Q: What does r2SCAN meta-GGA give for an O atom (neighbours Ga at 1.81 Å (which has 4 O), Ga at 1.89 Å (4 O), In at 2.15 Å (6 O)) in InGaZnO4 quenched into the amorphous state at 3 K ps⁻¹ (melt-quench model no. 5, without defects) (remark: not checked against measurements; a learned potential made the glass)?
A: The initial-state O 1s binding-energy shift (relative to its element's mean in the defect-free film) is 0.26 eV.

Task: estimate the scalar-relativistic r²SCAN result for an isolated pair of neutral Rh and Hg atoms (lowest electronic state found).
Answer: highest occupied orbital energy (1.5 Å apart) -4.38 eV, highest occupied orbital energy (1.6 Å apart) -4.33 eV, highest occupied orbital energy (1.8 Å apart) -4.01 eV, highest occupied orbital energy (2 Å apart) -3.57 eV, highest occupied orbital energy (2.2 Å apart) -3.90 eV and highest occupied orbital energy (2.4 Å apart) -4.00 eV

Task: estimate the PBE0-D3(BJ)/SMD//B3LYP-D4 with no outer waters result for [BF2(OH)(H2O)](aq) + HF(aq) = [BF3(H2O)](aq) + H2O (remark: not checked against measurements, and ωB97M-V/SMD's mean absolute error on binding constants is 8.1 log units).
Answer: log10 of the equilibrium constant at 25 °C 5.3

Task: estimate the r²SCAN with a full core hole result for an O atom (of a hydroxyl; neighbours Zn at 2.14 Å (which has 5 O), In at 2.15 Å (6 O), In at 2.57 Å (6 O); H at 0.979 Å; 0.98 Å from the defect) at interstitial H (charge +1; as a hydroxyl; nearest metals Zn at 2.4 Å, In at 2.5 Å, In at 2.7 Å, Ga at 3.0 Å and In at 3.0 Å) in amorphous multicomponent oxide with In, Ga and Zn cations in a mole ratio of 3:1:2 (remark: such values missed their lab check; a learned potential made the glass).
Answer: shift of the onset of the O K-edge absorption (relative to the same atom without the defect) 1.82 eV and shift of the centroid of the O K-edge absorption (relative to the same atom without the defect) 0.89 eV

Q: What does RPBE give for H2O on pristine β-Mo2N-type tetragonal W2N(001) (molecular adsorption, coverage 0.68 nm⁻²) (remark: the same calculation in r2SCAN+rVV10 missed its lab check; the surface is metastable, as it has a lower form)?
A: The adsorption energy (negative if bound) is -0.50 eV.

Task: estimate the r2SCAN meta-GGA result for a Zn atom (neighbours O at 1.95, 1.98, 2.01 and 2.06 Å; H at 1.81 Å; nearest metal Ga at 2.89 Å; 1.81 Å from the defect) at interstitial H (charge 0; as H on metal; nearest metals Zn at 1.8 Å, Zn at 2.3 Å, Zn at 2.4 Å, Ga at 2.7 Å and Ga at 2.8 Å) in amorphous Ga-Zn-O with Ga:Zn = 1:2 (remark: a learned potential made the glass; the structure isn't a minimum in HSE06; this form is never the stable one in HSE06).
Answer: net s spin on the atom (in its PAW sphere) -0.006 electrons, net p spin on the atom (in its PAW sphere) 0.004 electrons and net d spin on the atom (in its PAW sphere) 0.047 electrons

Task: estimate the r²SCAN+rVV10//rev-vdW-DF2 result for the surface reaction C6H6(ads) → cyclo[CCHCHCHCHCH](ads) + H(ads) on Co(0001) (remark: not checked against measurements).
Answer: reaction energy (each species adsorbed separately) 0.44 eV

Q: What does B3LYP-D4/C-PCM give for the second transition state in the aqueous cleavage of the Si-N bond of Si(NH2)3-NHSiH3 (a cluster model of silicon nitride) by HF with HCl (3 further explicit waters, etchant at 1 mol/L, its parts already together, associative path; at this point: Si-O forms)?
A: The Si-N distance (bond to the leaving group) is 1.738 Å, the magnitude of the imaginary frequency is 74 cm-1, the Si-O distance (forming bond) is 2.540 Å and the angle between the forming bond and the bond to the leaving group is 171 degrees.

Q: What does r2SCAN meta-GGA give for a Ga atom (neighbours O at 1.84, 1.88, 1.99 and 2.22 Å; nearest metal Ga at 2.82 Å; 1.76 Å from the defect) at an O vacancy (charge +1; the missing O was bonded to 3 Ga; nearest metals Ga at 1.6 Å, Ga at 1.8 Å, Ga at 2.4 Å, Ga at 3.6 Å and Ga at 3.7 Å) in amorphous multicomponent oxide with In, Ga and Zn cations in a mole ratio of 1:4:1 (remark: a learned potential made the glass; this form is never the stable one in HSE06)?
A: The net s spin on the atom (in its PAW sphere) is 0.042 electrons, the net p spin on the atom (in its PAW sphere) is 0.065 electrons and the net d spin on the atom (in its PAW sphere) is 0.017 electrons.

Task: estimate the LAK on r²SCAN geometries result for an In atom (bonded to 6 O; 2.91 Å from the defect) at interstitial H (charge -1; as a hydroxyl; nearest metals In at 2.4 Å, Zn at 2.5 Å, In at 2.5 Å, In at 2.8 Å and In at 2.9 Å) in amorphous multicomponent oxide with In, Ga and Zn cations in a mole ratio of 4:1:1 (remark: such values missed their lab check, which had only other elements; a learned potential made the glass; metals trap two of the electrons, and in HSE06 such forms are almost never as stable as charge +1; includes a lasting rearrangement of the glass).
Answer: quadrupole coupling C_Q of ¹¹⁵In 152 MHz

Q: What does HSE06 hybrid DFT give for Sn on Se's site in monoclinic As2Se3 in P21/c (on the 4e site with 2 As neighbours at a mean 2.41 Å)?
A: The transition level above valence band (+2/0) is 0.77 eV and the transition level below conduction band (+2/0) is 1.29 eV.

Task: estimate the PBE0-D3(BJ) result for gaseous BCpMe2.
Answer: shortest B-C distance (centre to ligand) 1.562 Å, longest B-C distance (centre to ligand) 3.247 Å, intrinsic atomic orbital charge on the central B 0.38 e and Bader charge on the central B 1.96 e

Q: What does DFT (PBEsol) give for the band of the Si-H stretch of SiH3 bonded to Si (the lower in wavenumber of 2 such; one mode per cell) at the reacting site after the step Si2H6(g) → Si2H5* + H* (at neighbouring atoms of two dimers in one row (bare Ge and bare Ge)) on clean (2 × 1) Ge(001) surface (2.6 nm² surface cell) (remark: not checked against measurements; the product may have lower forms; rough, from few k-points)?
A: The infrared intensity (per cell, summed over both in-plane directions) is 290 km/mol.

Task: estimate the HSE06 on r²SCAN geometries result for an O atom (bonded to 3 Ga; 3.30 Å from the defect) at an O vacancy holding one H (charge -1; as H on metal; the missing O was bonded to 3 Ga; nearest metals Ga at 1.3 Å, Ga at 1.6 Å, Ga at 2.6 Å, Ga at 3.5 Å and Ga at 3.5 Å) in Ga2O3 with an amorphous structure (remark: such values missed their lab check; a learned potential made the glass; metals trap two of the electrons, and in HSE06 such forms are almost never as stable as charge +1).
Answer: quadrupole coupling C_Q of ¹⁷O 5.90 MHz

Task: estimate the r2SCAN meta-GGA result for Pb on Pt's site at the intrinsic stacking fault on (111) in Pt in Fm-3m (remark: not checked against measurements).
Answer: segregation energy (on the site nearest the fault plane, negative if bound) -0.255 eV

Task: estimate the ωB97M-V/C-PCM//B3LYP-D4 result for the reaction of Si(OH)3-NH2 (SiN cluster model) with liquid water to break the Si-N bond (extra explicit H2O: 4, medium: pure water, mechanism: associative) (remark: this method missed its lab check; the change with temperature is unreliable; ωB97M-V's Si-N barriers are far below those from measured etch rates).
Answer: log10 of the Eyring rate per bond in s⁻¹ (80 °C, in pure water) 2.6 and log10 of the Eyring rate per bond in s⁻¹ (160 °C, in pure water) 2.5

Task: estimate the LAK on r²SCAN geometries result for an O atom (bonded to 2 In and 1 Ga; to 3 In and 1 Ga without the defect; 3.89 Å from the defect) at interstitial H (charge +1; as a hydroxyl; nearest metals In at 2.5 Å, In at 2.7 Å, In at 2.7 Å, In at 2.7 Å and Zn at 2.7 Å) in amorphous multicomponent oxide with In, Ga and Zn cations in a mole ratio of 2:2:1 (remark: such values missed their lab check; a learned potential made the glass; includes a lasting rearrangement of the glass).
Answer: quadrupole coupling C_Q of ¹⁷O 4.04 MHz

Q: What does B2GP-PLYP-D3(BJ)//ωB97X-D3(BJ) give for gaseous GaMe2(OiPr) (name: isopropoxodimethylgallium) (remark: not checked against measurements)?
A: The vertical ionization energy is 9.59 eV, the adiabatic ionization energy is 8.73 eV, the adiabatic electron affinity is 0.00 eV and the anion vertical detachment energy is 0.93 eV.

Q: What does LAK on r²SCAN geometries give for interstitial H (charge 0; as H on metal; nearest metals Zn at 1.7 Å, Zn at 2.0 Å, Zn at 2.0 Å, Zn at 2.7 Å and Zn at 3.1 Å) in amorphous In-Zn-O with In:Zn = 1:3 (remark: not checked against measurements; a learned potential made the glass; the structure isn't a minimum in HSE06; this form is never the stable one in HSE06)?
A: The standard deviation of the whole ESR pattern from In, Ga and H hyperfine splittings is 12.7 mT, the standard deviation of the whole ESR pattern from In, Ga and H hyperfine splittings (without the nucleus that adds most) is 1.3 mT and the participation ratio of the spin (as a share of a cell of about 150 atoms) is 0.054.

Q: What does r2SCAN meta-GGA give for ZrO2 (polar orthorhombic Pca2₁) doped with Ca on 3.12% of the cation sublattice and charge-balanced by vacancies on 1.56% of O sites ((111) film, +2% biaxial strain, one Zr31CaO63 SQS) (remark: not checked against measurements)?
A: The lattice constant a is 5.334 Å, the lattice constant b is 5.118 Å and the lattice constant c is 5.146 Å.

Q: What does HSE06 hybrid DFT give for a vacancy on the Si sublattice in 4H-SiC (4H polytype, charge -2, spin 1, on the quasi-cubic site of Si, about Cs symmetry, nucleus: Si with 4 C at 1.83 to 1.90 Å, 1.83 Å from the atom with the most spin) (remark: not fully relaxed; the isotropic part lacks core polarization)?
A: The principal ²⁹Si hyperfine value (smallest in size) is 14.5 MHz, the principal ²⁹Si hyperfine value (middle in size) is 14.9 MHz and the principal ²⁹Si hyperfine value (largest in size) is 15.6 MHz.

Task: estimate the r²SCAN+rVV10 result for the reaction WF6 → WF5* + F* at a full inhibitor layer of (dimethylamino)trimethylsilane (bound by SiMe3(NMe2) + H* → SiC3H9* + C2H7N; 2.8 per nm²), less one molecule per cell, on amorphous SiO2 with 4.1 OH per nm² (1.45 nm² cell) (remark: not checked against measurements; an unconfirmed saddle; one patch of a glass that a learned potential made; the slab has a lower form).
Answer: transition-state energy (relative to the separated reactants) 0.18 eV, activation barrier (from the adsorbed state) 0.59 eV and shift of the transition-state energy by the inhibitor (inhibited less uninhibited surface, each at its best site) -0.10 eV

Task: estimate the RPBE result for Ni2/Ru(0001) (lowest-energy geometry found, no chemical reaction with the support) (remark: the same calculation in r2SCAN+rVV10 missed its lab check).
Answer: binding energy per atom against isolated adatoms (positive if bound) 0.08 eV, energy to detach one atom as an isolated adatom 0.16 eV, energy per atom relative to the bulk metal 0.45 eV and binding energy per atom against free atoms (positive if bound) 3.68 eV

Q: What does r2SCAN meta-GGA give for a Zn atom (bonded to 5 O at 1.99 to 2.16 Å) in amorphous Ga-Zn oxide (Ga:Zn = 2:1) (defect-free, quenched sample 1) (remark: such values missed their lab check; a learned potential made the glass)?
A: The quadrupole coupling C_Q of ⁶⁷Zn is 17.7 MHz and the field-gradient asymmetry η is 0.29.